Simulation summary

AuCu3-type YTl$_{3}$ (space group Pm$\bar{3}$m, cubic), neutral Y$_{Tl}$ defect, 32 atoms per supercell by DFT-PBEsol → density of states within about 0.4 eV of the Fermi level 0.508 states/eV per atom
hexagonal MgV$_{4}$AlC$_{2}$ (magnesium vanadium aluminum carbide) (space group P$\bar{6}$m2, hexagonal), Tl$_{Al}$ defect, 1/4 substitution by DFT-HSE06 → density of states within about 0.4 eV of the Fermi level 0.421 states/eV per atom
Zr4AuN3 (space group P6_3/mmc, #194), V_Au^{×} center, 48-atom cell by DFT-r2SCAN → density of states within about 0.4 eV of the Fermi level 0.408 states/eV per atom
trigonal Ta$_{6}$GeSe$_{11}$ (space group P31m, trigonal), pair arrangement: intermediate by SG4 → density of states within about 0.4 eV of the Fermi level 0.687 states/eV per atom
Hf5Ta2C7 (space group C2/m), N substituting for C (site 4 of 4), 1 in 21 by r2SCAN+rVV10 → density of states within about 0.4 eV of the Fermi level 0.212 states/eV per atom
Sc4SeS3 (space group Pm-3m), neutral S vacancy, 32-atom cell by DFT-r2SCAN → density of states within about 0.4 eV of the Fermi level 0.562 states/eV per atom
monoclinic Hf-Cu-Ga compound Hf$_{3}$CuGa$_{3}$ (space group C2/m, monoclinic), Ta$_{Hf}$ defect (9-fold site), 8.33% Ta doping by r2SCAN+SOC → density of states within about 0.4 eV of the Fermi level 0.516 states/eV per atom
rhombohedral Ba-Mg-Ag-Zn compound BaMg$_{2}$Ag$_{4}$Zn (space group R$\bar{3}$m, rhombohedral), neutral V$_{Ag}$ defect (4-fold site), 32 atoms per supercell by r2SCAN+SOC → density of states within about 0.4 eV of the Fermi level 0.417 states/eV per atom